With PBEsol, with HSE06's band energies, we obtain for 2H-PbI2 (P-3m1, trigonal) a hole mobility μ_h in the ab plane of 24 cm²/(V s) and a relative contribution of acoustic modes to the resistivity of holes, to the nearest 5% of 5 %.